Simulation summary

With DFT (LDA), we obtain for AgAu₂Al [P6₃/mmc, no. 194] a near-Fermi-level density of states (DOS, window half-width ≈ 0.2 eV) of 0.325 states/eV per atom.